## As2 Ga3 P1 (space group P63mc)
GGA-PBEsol results
V/N: 22 Å³ per atom

## Cs6 F2 S1 Te1 (space group Fm-3m)
GGA-PBE results
remark: doubtful: the cell and its end members may not have kept one structure
enthalpy of mixing ΔH_mix from the Pm-3m end members Cs3TeF and Cs3SF: 4.977 meV atom⁻¹

## ordered Ge1.5Si1.5N4 (space group Cc)
DFT-LDA results
theoretical widest band gap in the vicinity of the Fermi level: 3.154 eV
theoretical occupied-unoccupied gap: 3.154 eV

## BaMn2P2 (space group I4/mmm), (101) surface, 3.6 Å film
r²SCAN results
work function: 3.7 eV

## Al1 As1 In2 P2 (space group P3m1), Si_As defect, 1 in 4
r²SCAN results
remark: doubtful: the moment doesn't fit the electron count, so bands are partly filled on this k-mesh
total magnetic moment per cell: 0.555 μB
largest atomic spin magnetic moment: 0.084 μB

## BN, sheet
LAK results
IP: 6.0 eV

## Cr1 Mo1 (space group Pm-3m)
DFT-LDA results
remark: doubtful: it includes the strain energy of another functional's geometry
ΔE_mix vs. Im-3m Cr and Im-3m Mo: 59.42 meV atom⁻¹

## InAlNSb (space group R3m), neutral In-on-Al antisite, 28-atom cell, from the pure elements
r²SCAN results
E_form: 1.4 eV

## Al2 Ga1 Sb3 (space group P3m1), Si_Ga defect (site 1 of 2), 1 in 6
r²SCAN results
remark: doubtful
total magnetic moment per cell: 0.381 μB
largest atomic spin magnetic moment: 0.048 μB

## HfTa2C3 (space group P-3m1)
MACE-MPA-0 (machine-learned potential) results
remark: without LO-TO splitting
maximum zone-center phonon frequency (no LO-TO splitting): 636 cm⁻¹

## (100) Hg2 Rb1 surface (space group Imma), 5.3 Å film
GGA-PBEsol results
average nearest-neighbor distance: 3.208 Å
extent of the slab's atomic coordinates along the surface normal: 2.979 Å
separation of the closest pair of atoms: 2.974 Å

## Bi2 Cl1 La1 O4 (space group P4/mmm), O_i^{0} defect, 32-atom cell
GGA-PBEsol results
remark: doubtful: the moment doesn't fit the electron count, so bands are partly filled on this k-mesh
total magnetic moment per cell: 1.758 μB
largest atomic spin magnetic moment: 0.490 μB

## Ag1 Au6 (space group C2/m)
EAM (force field) results
minimum optical phonon frequency ω_min at the Γ point (imaginary modes negative): 57.90 cm⁻¹

## wurtzite AlP (space group P63mc)
GGA-PBEsol results
cell length a: 3.862 Å
c-axis lattice parameter: 6.339 Å
mass density: 2.351 g/cm3
average nearest-neighbor distance: 2.367 Å
mean bond length at the P site for 4-fold coordination: 2.369 Å
experiment: AlP (cubic, F-43m): density 2.4 g/cm³ (300 K)

## Hf2S (space group P63/mmc), neutral S vacancy, 24-atom cell, Hf-rich
PET-MAD-S 1.6 (machine-learned potential) results
E_form: 1.1 eV

## (11-20) Co1 Fe1 Mn1 surface (space group P3m1), 4.8 Å film
DFT-LDA results
remark: doubtful
surface energy per unit area: 3.7 J m-2